DFT results

monoclinic ZrO2 (space group P21/c), C on O's site next to interstitial H, charge +1, at a 3-fold site of O, C1 symmetry, atom: the defect's H, with 1 C and 1 Zr as neighbours by r2SCAN => single-atom spring constant k_max along the stiffest direction with all other atoms clamped 33.2 eV/Å², middle eigenvalue of the on-site force-constant matrix with all other atoms held fixed 6.35 eV/Å², minimum principal value of the onsite force-constant tensor Φ_ii (all other atoms clamped) 1.56 eV/Å², H − D isotopic difference in harmonic zero-point vibrational energy (ZPVE) 87 meV
carbon (C) (space group Fd-3m), Sn_C defect by r2SCAN => shortest Sn–C bond length, q = 0 1.87 angstrom, displacement of Sn from the lattice site in charge state 0 0.01 angstrom
Ge (Fd-3m) with Sb on 1.56% of the Ge sites (6.8×10²⁰ cm⁻³), periodic array of neutral dopants, at the undoped r2SCAN lattice, no spin-orbit coupling, conduction band edge taken at L by TASK on r²SCAN geometries (remark: not checked against measurements) => height of the Fermi level above the conduction band bottom for rigid-band doping of the pure crystal to the same free-electron density 0.418 eV, DOS at the Fermi level in the rigid-band approximation (undoped host, same electron density) 3e+21 per eV per cm³
low-density amorphous InGaZnO4 (5.24 g/cm³), O atom (bonded to 2 In, 1 Ga and 1 Zn at 1.91 to 2.25 Å), pristine structure from quench run 6 by r2SCAN (remark: such values missed their lab check; a learned potential made the glass) => nuclear quadrupole coupling constant C_Q of ¹⁷O 2.45 MHz, quadrupolar asymmetry parameter η_Q 0.60
(101)-oriented alpha-cristobalite SiO2 with 4.9 Q3 Si-OH surface sites per nm², band of the torsion of OH bonded to Si (one mode per cell) at the reacting site after the step O-SiH3* + H2O → O-SiH2(OH)* + H2 (earlier: SiH3(NiPr2) binds at O-H and loses NiPr2 as HNiPr2), simulation cell of 1.6 nm² by r²SCAN+rVV10 (remark: not checked against measurements; the product may have lower forms; less sure, as it couples to atoms that were held) => IR intensity per cell with the field normal to the surface 69 km/mol
Al2Ca (space group Fd-3m), V_Al defect by r²SCAN + dilute-defect thermodynamics (remark: this method missed its lab check on diffusion in compounds) => effective formation energy at 300 °C in the stoichiometric crystal 1.34 eV, effective formation energy at 300 °C with 0.2 at.% excess Al 1.79 eV, effective formation energy at 300 °C with 0.2 at.% excess Ca 0.68 eV
(Be, Ge)-codoped w-AlN with Be on 8.33% and Ge on 8.33% of cation sites, σ = 0, single SQS configuration, Al40Be4Ge4N48 by r²SCAN+rVV10 => volume per cation site 20.42 Å^3, lattice constant ratio (c/a) 1.604, mean wurtzite u value 0.3814
gaseous Pd(OH)2, name: dihydroxopalladium by ωB97M-V//ωB97X-D3(BJ) (remark: the singlet is spin-contaminated, so the true gap is probably about twice this) => singlet–triplet electronic energy gap (E_S − E_T) 0.20 eV
(Zn, Ti)-codoped w-Al0.67Sc0.33N with Zn on 2.08% and Ti on 2.08% of cation sites, σ = 0, single SQS configuration, Al30Sc16TiZnN48 by HSE06 => stiffened longitudinal acoustic velocity along c 8.63 km s⁻¹
a-SiOCN (11 at.% H, Si40O40N18C10H14 supercell), reaction Si-C + NH3 → Si-NH2 + H-C of one molecule with one Si-C bond, single typical site: bond length 1.84 Å, Si under attack with 1 O and 3 C neighbors, departing C with 2 H and 2 Si neighbors and angles to the bond of 105°, 109° and 114° by PBE0-D3(BJ) on r²SCAN+rVV10 geometries (remark: barely checked against measurements; the glass is a bond-switching model; probably about 0.2 eV too low, to judge by coupled cluster on molecules) => energy of the transition state with respect to the separated reactants (free molecule and glass) 2.57 eV
mono-H-terminated Si(100)-(2×1) (one H bonded to each dimer atom), etch step (*Si)SiCl3 → *SiCl + SiCl2(g) (SiCl2 leaving; once the site has reacted with 2 HCl), cell area 1.18 nm² by HSE06-D3(BJ)//r²SCAN+rVV10 (remark: r2SCAN+rVV10 missed its lab check on barriers) => kinetic barrier 1.65 eV, reverse activation barrier relative to the adsorbed products 0.11 eV, highest overall barrier between any state and a later state, with the desorption step counted 2.07 eV
m-hafnium dioxide, Na_i defect, μ_i = μ_i(pure element) for every species by rev-vdW-DF2 with HSE06 band edges (remark: a lower state may be missing; not checked against measurements) => defect formation energy at mid-gap 1.31 eV, thermodynamically stable charge state at E_F = E_VBM + E_g/2 1 e